Simulation summary

According to PBE+D3(BJ), a (110)-oriented tetragonal silicon disulfide surface (I-42d) (t_film = 10.0 Å) has an ionisation energy of 6.75 eV.

According to r2SCAN, a (10-10)-oriented SnGe surface (P63mc) (11.1 Å thick hydrogen-passivated film) has an ionisation energy of 4.48 eV.